| Formula | Space group | Case | Functional | Result |
|---|---|---|---|---|
| GaAsHBr | P3m1 | - | r2SCAN | calculated Kane energy at the minimum direct band gap 9.73 eV |
| LiMg11HgAu5Al6O24 | P2/m | - | r2SCAN | calculated Kane energy at the minimum direct band gap 0.00 eV |
| Tl4BaSe7 | P42_12 | - | r2SCAN+rVV10 | calculated Kane energy at the minimum direct band gap 0.26 eV |
| MnFe2TiO6 | R-3 | - | r2SCAN+U | calculated Kane energy at the minimum direct band gap 0.00 eV; calculated absorption onset offset E_onset − E_g 0.07 eV; double refraction for 589 nm light 0.410; refractive index at 589 nm 3.32 |
| ZnGa4Se5 | P3m1 | - | r2SCAN | calculated Kane energy at the minimum direct band gap 2.58 eV |
| Sr2AgO3 | Cmcm | - | r2SCAN | calculated Kane energy at the minimum direct band gap 0.52 eV |
| rock-salt BaO | Fm-3m | - | r2SCAN | calculated Kane energy at the minimum direct band gap 0.00 eV |
| wurtzite ZnS | P63mc | gap: G0W0, wavelength: 193, thickness: 500 | r2SCAN | calculated Kane energy at the minimum direct band gap 7.01 eV |
| Pb2HfTiO6 | R3 | - | r2SCAN | calculated Kane energy at the minimum direct band gap 0.30 eV |
| Zn4GaSbTe4 | R3m | - | r2SCAN | calculated Kane energy at the minimum direct band gap 8.90 eV |
| W15Te6Se10S14 | P-6 | - | r2SCAN | calculated Kane energy at the minimum direct band gap 0.00 eV |
| GaAsHCl | P3m1 | - | r2SCAN | calculated Kane energy at the minimum direct band gap 11.95 eV |